First-principles data

- gas-phase reaction Pd(OAc)2 → Pd(OAc) + OAc: CCSD(T)//PBE0-D3(BJ) (remark: not checked against measurements; the program warned about an electronic state) bond dissociation enthalpy at 298 K 359.4 kJ/mol